At the RPBE level, W [Im-3m] (in shear on (110) along [1-10], other stresses relaxed) shows a true shear stress τ at γ = 1.4% of 2.23 GPa, a true shear stress τ at γ = 3.5% of 5.45 GPa, a true shear stress τ at γ = 7% of 10.4 GPa, a true shear stress τ at γ = 10.5% of 14.7 GPa, a true shear stress τ at γ = 14% of 17.4 GPa and a true shear stress τ at γ = 15.8% of 17.9 GPa.
At the PBEsol level, ZrN [Fm-3m] (in shear on (001) along [110], other stresses relaxed) shows a true shear stress τ at γ = 1.4% of 1.73 GPa, a true shear stress τ at γ = 3.5% of 4.33 GPa, a true shear stress τ at γ = 7% of 8.76 GPa, a true shear stress τ at γ = 10.5% of 13.5 GPa, a true shear stress τ at γ = 14% of 18.0 GPa and a true shear stress τ at γ = 17.5% of 22.2 GPa.
According to r²SCAN, La2O3 [P-3m1] (A-type structure, in shear on (10-11) along [-12-10], other stresses relaxed) (remark: the indices depend on the axes' setting, which may be turned 180° about c from the usual one) has a true shear stress τ at γ = 1.4% of 0.28 GPa, a true shear stress τ at γ = 3.5% of 0.71 GPa, a true shear stress τ at γ = 7% of 1.44 GPa, a true shear stress τ at γ = 10.5% of 2.20 GPa, a true shear stress τ at γ = 14% of 2.95 GPa and a true shear stress τ at γ = 17.5% of 3.60 GPa.
At the RPBE level, TiSi2 [Fddd] (C54 structure, axes b < a < c, in shear on (001) along [100], other stresses relaxed) shows a true shear stress τ at γ = 1.4% of 0.98 GPa, a true shear stress τ at γ = 3.5% of 2.48 GPa, a true shear stress τ at γ = 7% of 5.07 GPa, a true shear stress τ at γ = 10.5% of 7.68 GPa, a true shear stress τ at γ = 14% of 10.0 GPa and a true shear stress τ at γ = 17.5% of 12.0 GPa.
According to r²SCAN, ZrB2 [P6/mmm] (AlB2-type structure, in shear on (10-10) along [-12-10], other stresses relaxed) has a true shear stress τ at γ = 1.4% of 3.64 GPa, a true shear stress τ at γ = 3.5% of 9.07 GPa, a true shear stress τ at γ = 7% of 17.9 GPa, a true shear stress τ at γ = 10.5% of 26.0 GPa, a true shear stress τ at γ = 14% of 32.7 GPa and a true shear stress τ at γ = 17.5% of 36.0 GPa.
At the RPBE level, an ordered alloy with As substituting for 1 of 16 Si atoms in Si [Fd-3m] (neutral Si15As cell of symmetry F-43m, in shear on (111) along [11-2], other stresses relaxed) shows a true shear stress τ at γ = 42% of 6.88 GPa.
At the PBEsol level, an ordered alloy with Al substituting for 1 of 8 Ga atoms in GaN [P6_3mc] (wurtzite structure, neutral Ga7AlN8 cell of symmetry P3m1, in shear on (10-10) along [-12-10], other stresses relaxed) shows a true shear stress τ at γ = 1.4% of 1.52 GPa, a true shear stress τ at γ = 3.5% of 3.79 GPa, a true shear stress τ at γ = 7% of 7.43 GPa, a true shear stress τ at γ = 10.5% of 10.8 GPa, a true shear stress τ at γ = 14% of 13.7 GPa and a true shear stress τ at γ = 17.5% of 16.1 GPa.
At the PBEsol level, Pt [Fm-3m] (in shear on (111) along [-1-12], other stresses relaxed) (remark: sensitive to the electronic smearing; past the first instability in r2SCAN) shows a true shear stress τ at γ = 21% of 5.96 GPa.
At the r²SCAN level, CoSi2 [Fm-3m] (fluorite-type structure, in shear on (001) along [110], other stresses relaxed) (remark: the structure may change to another form before the highest stress; past the first instability in r2SCAN) shows a true shear stress τ at γ = 31.5% of 26.7 GPa, a true shear stress τ at γ = 35% of 28.7 GPa, a true shear stress τ at γ = 38.5% of 29.3 GPa, a true shear stress τ at γ = 40.2% of 29.1 GPa and a true shear stress τ at γ = 42% of 18.8 GPa.
At the PBEsol level, AlRu [Pm-3m] (under a constant hydrostatic tension of 2 GPa, in shear on (110) along [001], other stresses relaxed, stress and strain counted from the hydrostatic state) shows a true shear stress τ at γ = 1.4% of 1.83 GPa, a true shear stress τ at γ = 3.5% of 4.53 GPa, a true shear stress τ at γ = 7% of 8.74 GPa, a true shear stress τ at γ = 10.5% of 12.4 GPa, a true shear stress τ at γ = 14% of 15.1 GPa and a true shear stress τ at γ = 17.5% of 17.0 GPa.
According to RPBE, Al [Fm-3m] (in shear on (001) along [100], other stresses relaxed) has a true shear stress τ at γ = 1.4% of 0.45 GPa, a true shear stress τ at γ = 3.5% of 1.11 GPa, a true shear stress τ at γ = 7% of 2.21 GPa, a true shear stress τ at γ = 10.5% of 3.17 GPa and a true shear stress τ at γ = 14% of 3.85 GPa.
According to r²SCAN, ZrO2 [P4_2/nmc] (tetragonal structure, in shear on (010) along [001], other stresses relaxed) has a true shear stress τ at γ = 1.4% of 0.41 GPa, a true shear stress τ at γ = 2.4% of 0.62 GPa, a true shear stress τ at γ = 3% of 0.67 GPa, a true shear stress τ at γ = 3.5% of 0.72 GPa, a true shear stress τ at γ = 4.4% of 0.78 GPa and a true shear stress τ at γ = 5.2% of 0.83 GPa.
According to r²SCAN, TiN [Fm-3m] (under a constant hydrostatic tension of 2 GPa, in shear on (110) along [1-10], other stresses relaxed, stress and strain counted from the hydrostatic state) has a true shear stress τ at γ = 1.4% of 3.36 GPa, a true shear stress τ at γ = 3.5% of 8.15 GPa, a true shear stress τ at γ = 7% of 15.5 GPa and a true shear stress τ at γ = 10.5% of 22.1 GPa.
At the RPBE level, Ga2O3 [C2/m] (β-gallia-type structure, axes b < c < a, β = 104°, in shear on (100) along [00-1], other stresses relaxed) shows a true shear stress τ at γ = 1.4% of 1.03 GPa, a true shear stress τ at γ = 3.5% of 2.54 GPa, a true shear stress τ at γ = 7% of 5.05 GPa, a true shear stress τ at γ = 10.5% of 7.45 GPa, a true shear stress τ at γ = 14% of 9.68 GPa and a true shear stress τ at γ = 17.5% of 11.2 GPa.
According to RPBE, Al2O3 [R-3c] (corundum-type structure, in shear on (01-12) along [0-111], other stresses relaxed) has a true shear stress τ at γ = 1.4% of 2.37 GPa, a true shear stress τ at γ = 3.5% of 5.89 GPa, a true shear stress τ at γ = 7% of 11.7 GPa, a true shear stress τ at γ = 10.5% of 17.1 GPa, a true shear stress τ at γ = 12.2% of 19.6 GPa and a true shear stress τ at γ = 14% of 21.7 GPa.
According to PBEsol, SiC [P6_3mc] (4H polytype, in shear on (11-22) along [11-2-3], other stresses relaxed) has a true shear stress τ at γ = 21% of 40.6 GPa, a true shear stress τ at γ = 24.5% of 46.3 GPa, a true shear stress τ at γ = 28% of 50.9 GPa, a true shear stress τ at γ = 28.9% of 51.4 GPa, a true shear stress τ at γ = 29.8% of 51.7 GPa and a true shear stress τ at γ = 30.6% of 50.6 GPa.
According to r²SCAN, Ge [Fd-3m] (in shear on (111) along [-1-12], other stresses relaxed) (remark: past the first instability in r2SCAN) has a true shear stress τ at γ = 24.5% of 9.67 GPa, a true shear stress τ at γ = 26.2% of 9.50 GPa and a true shear stress τ at γ = 28% of 9.15 GPa.
At the r²SCAN level, SiO2 [P3_121] (α-quartz structure, in shear on (0001) along [-12-10], other stresses relaxed) (remark: the indices depend on the axes' setting, which may be turned 180° about c from the usual one; past the peak, where the crystal may have given way; past the first instability in r2SCAN) shows a true shear stress τ at γ = 14.9% of 7.18 GPa.
At the PBEsol level, GaAs [F-43m] (in shear on (110) along [1-10], other stresses relaxed) shows a true shear stress τ at γ = 21% of 5.16 GPa, a true shear stress τ at γ = 24.5% of 5.49 GPa, a true shear stress τ at γ = 28% of 5.66 GPa, a true shear stress τ at γ = 31.5% of 5.63 GPa, a true shear stress τ at γ = 35% of 5.61 GPa and a true shear stress τ at γ = 38.5% of 5.43 GPa.
According to r²SCAN, WSi2 [I4/mmm] (C11b structure, in shear on (011) along [100], other stresses relaxed) has a true shear stress τ at γ = 1.4% of 3.07 GPa, a true shear stress τ at γ = 3.5% of 7.59 GPa, a true shear stress τ at γ = 7% of 14.8 GPa, a true shear stress τ at γ = 10.5% of 21.2 GPa and a true shear stress τ at γ = 14% of 26.3 GPa.
At the PBEsol level, CdTe [F-43m] (in shear on (111) along [11-2], other stresses relaxed) shows a true shear stress τ at γ = 42% of 1.82 GPa, a true shear stress τ at γ = 43.9% of 1.83 GPa, a true shear stress τ at γ = 45.5% of 1.82 GPa and a true shear stress τ at γ = 49% of 1.76 GPa.
According to RPBE, InP [F-43m] (in shear on (001) along [110], other stresses relaxed) has a true shear stress τ at γ = 21% of 7.11 GPa, a true shear stress τ at γ = 24.5% of 7.73 GPa, a true shear stress τ at γ = 28% of 8.13 GPa, a true shear stress τ at γ = 29.9% of 8.19 GPa, a true shear stress τ at γ = 31.5% of 8.15 GPa and a true shear stress τ at γ = 33.2% of 7.99 GPa.
At the RPBE level, an ordered alloy with Y on 1 of 8 Al sites in AlN [P63mc] (wurtzite structure, neutral Al7YN8 cell of symmetry P3m1, in shear on (10-10) along [-12-10], other stresses relaxed) shows a true shear stress τ at γ = 21% of 11.9 GPa, a true shear stress τ at γ = 24.5% of 12.4 GPa and a true shear stress τ at γ = 28% of 11.9 GPa.
At the PBEsol level, NbN [Fm-3m] (in shear on (001) along [110], other stresses relaxed) (remark: in r2SCAN the structure is unstable, or nearly so, even before it's strained) shows a true shear stress τ at γ = 17.5% of 11.5 GPa, a true shear stress τ at γ = 21% of 13.2 GPa, a true shear stress τ at γ = 24.5% of 15.5 GPa, a true shear stress τ at γ = 28% of 18.4 GPa, a true shear stress τ at γ = 31.5% of 22.0 GPa and a true shear stress τ at γ = 35% of 25.6 GPa.
At the r²SCAN level, TaN [P-6m2] (WC-type structure, under a constant hydrostatic pressure of 4 GPa, in shear on (0001) along [1-100], other stresses relaxed, stress and strain counted from the hydrostatic state) shows a true shear stress τ at γ = 1.4% of 3.65 GPa, a true shear stress τ at γ = 3.5% of 9.06 GPa, a true shear stress τ at γ = 7% of 17.6 GPa, a true shear stress τ at γ = 10.5% of 24.9 GPa, a true shear stress τ at γ = 14% of 29.7 GPa and a true shear stress τ at γ = 16.1% of 30.4 GPa.
According to RPBE, Ta [Im-3m] (under a constant hydrostatic pressure of 4 GPa, in shear on (112) along [-1-11], other stresses relaxed, stress and strain counted from the hydrostatic state) has a true shear stress τ at γ = 1.4% of 0.79 GPa, a true shear stress τ at γ = 3.5% of 1.98 GPa, a true shear stress τ at γ = 7% of 3.81 GPa, a true shear stress τ at γ = 10.5% of 5.23 GPa and a true shear stress τ at γ = 14% of 5.95 GPa.
According to PBEsol, C [Fd-3m] (in shear on (001) along [100], other stresses relaxed) has a true shear stress τ at γ = 1.4% of 8.05 GPa, a true shear stress τ at γ = 3.5% of 20.0 GPa, a true shear stress τ at γ = 7% of 39.7 GPa, a true shear stress τ at γ = 10.5% of 58.5 GPa, a true shear stress τ at γ = 14% of 76.1 GPa and a true shear stress τ at γ = 17.5% of 92.2 GPa.
According to PBEsol, MgO [Fm-3m] (in shear on (001) along [110], other stresses relaxed) has a true shear stress τ at γ = 21% of 22.8 GPa, a true shear stress τ at γ = 24.5% of 23.2 GPa and a true shear stress τ at γ = 28% of 22.4 GPa.
According to PBEsol, Ir [Fm-3m] (in shear on (111) along [11-2], other stresses relaxed) has a true shear stress τ at γ = 1.4% of 2.98 GPa, a true shear stress τ at γ = 3.5% of 7.25 GPa, a true shear stress τ at γ = 7% of 13.5 GPa and a true shear stress τ at γ = 10.5% of 18.2 GPa.
At the r²SCAN level, TaLiO3 [R3c] (LiNbO3-type structure, in shear on (01-12) along [01-1-1], other stresses relaxed) shows a true shear stress τ at γ = 1.4% of 1.20 GPa, a true shear stress τ at γ = 3.5% of 2.97 GPa, a true shear stress τ at γ = 7% of 5.76 GPa, a true shear stress τ at γ = 10.5% of 8.32 GPa, a true shear stress τ at γ = 12.2% of 9.55 GPa and a true shear stress τ at γ = 14% of 10.6 GPa.
At the PBEsol level, Fe [Im-3m] (in shear on (110) along [1-11], other stresses relaxed) (remark: functionals differ widely for this metal) shows a true shear stress τ at γ = 21% of 9.30 GPa.
At the PBEsol level, Rh [Fm-3m] (in shear on (111) along [11-2], other stresses relaxed) shows a true shear stress τ at γ = 15.6% of 13.9 GPa, a true shear stress τ at γ = 17.5% of 13.7 GPa and a true shear stress τ at γ = 21% of 11.7 GPa.